cubic gold (Au) (space group Fm-3m, #225), interstitial nitrogen atom, most favorable position, N 4-fold coordinated by Au by DFT (r2SCAN) -> d_min(N-Au) 2.07 angstrom, distance between the N atom and the closest Au site of the perfect lattice 1.78 angstrom